DFT results

monoclinic Ga₃In₃Se₅Te in Cm was studied in PBE+D3(BJ), where its directional harmonic mean hole mass ⟨1/mh*⟩⁻¹ equals 0.142 mₑ.